First-principles data

Q: What does one-shot HSE06 on r2SCAN+rVV10 orbitals and geometries give for a polar o-phase (Pca21) Hf₀.₅Zr₀.₅O₂ (100) film with 6 layers of metal ions and vacuum on both sides (polarization along c, Hf and Zr in alternating planes, 1×2 cell, clean surfaces, 2 Ga substituting for Hf and 1 O vacancy per 51 Å² cell, dopants in the central layers) (remark: not checked against measurements; the doped film is only metastable)?
A: The solution energy (taking up β-Ga2O3 and giving off monoclinic HfO2) is 0.996 eV per Ga.

Q: What does r2SCAN on r2SCAN+rVV10 geometries give for a suspended 6-cation-layer-thick TiO₂ membrane cut parallel to the (101) plane of anatase (I41/amd) (bare 2×1 supercell of 39 Å² with 2 Ga substituting for Ti and 1 O vacancy, dopants in cation layer 2 from the surface) (remark: not checked against measurements)?
A: The solution energy (taking up β-Ga2O3 and giving off rutile TiO2) is 0.920 eV per Ga and the change on doping in the vacuum-level step (face near the dopants minus far face) is -0.08 eV.